At the PBEsol on r2SCAN geometries level, the γ-line for a rigid shift of 1/3[2-1-10] on the (0001) plane of silicon carbide (No. 186) (shuffle set of the 4H polytype, in-plane lattice parameter expanded biaxially by 2%) (remark: not checked against measurements) shows an unstable stacking-fault energy, also relaxed sideways of 3658 mJ/m².